First-principles data

1. amorphous InGaZnO4, Ga atom (bonded to 4 O; 2.92 Å from the defect) at interstitial H (charge +1; as a hydroxyl; nearest metals Ga at 2.3 Å, Ga at 2.4 Å, Zn at 2.6 Å, Zn at 2.6 Å and Ga at 2.9 Å): DFT (r2SCAN) (remark: not checked against measurements; a learned potential made the glass; without the cell's charged background, about 0.2 eV higher per unit of positive charge; with the core hole its sign may differ) initial-state chemical shift of the Ga 1s binding energy from its mean in the defect-free film 0.00 eV, initial-state gallium 1s core-electron binding energy minus that of the same atom without the defect 0.06 eV